| formula | space group | system | functional | remark | result |
|---|---|---|---|---|---|
| TaNb<sub>3</sub>AsP<sub>3</sub> | C2 | Se at the P position (next to 4 Nb and 2 Ta), 16.7% Se-doped | WC | - | calculated highest occupied to lowest unoccupied eigenvalue gap 0.000 eV |
| Zr<sub>2</sub>TaGe<sub>2</sub> | P4/mbm | (100) facet, 10.4 Å thick film | HISS | - | calculated band gap 0.00 eV |
| SrLaCo | Cmcm | (001) facet, 7.9 Å thick film | SevenNet-0 (machine-learned potential) | - | E<sub>surf</sub> 0.33 J/m^2 |
| MgMnBi<sub>2</sub>S<sub>4</sub>Cl<sub>2</sub> | C2/m | (010) facet, 5.7 Å thick film | HSE06 | not the ground state | maximum atom-resolved spin moment 4.562 Bohr magnetons |
| Zr<sub>2</sub>Zn<sub>3</sub> | P4/mbm | - | r2SCAN+D3(BJ)-ATM | - | ΔE<sub>f</sub> -0.33 eV/atom |
| La<sub>6</sub>Co<sub>2</sub>Ni | P-31m | (11-20) facet, 10.3 Å thick film | PBEsol | - | E<sub>surf</sub> 0.93 J/m^2 |
| SrCa<sub>2</sub>Cu<sub>9</sub> | C2/m | Ag at the Cu position (site 2 of 3), 1 of 27 replaced | WC | - | density of states within about 0.4 eV of the Fermi energy 0.427 states/eV per atom |
| SrMgSn | Pnma | (100) facet, 8.1 Å thick film | HSE06 | - | ionisation energy 4.15 eV |
| Fe<sub>15</sub>Co | Pm-3m | neutral vacant Fe site (site 3 of 4), supercell of 32 atoms, under cobalt-rich conditions | MACE-MPA-0 (machine-learned potential) | - | E<sub>form</sub> 2.22 eV |
| V<sub>2</sub>Se<sub>5</sub> | Pmmn | - | vdW-DF3-opt2 | doubtful: it includes the strain energy of another functional's geometry | ΔE<sub>f</sub> -0.29 eV/atom |
| zircon-type HoVO<sub>4</sub> | - | (110) facet, 7.5 Å thick film | PBEsol | - | maximum atom-resolved spin moment 3.896 Bohr magnetons |
| Ag<sub>2</sub>AuVS<sub>4</sub> | I-42m | neutral vacant vanadium site, 32 atoms/cell | MS0 | - | density of states within about 0.4 eV of the Fermi energy 0.474 states/eV per atom |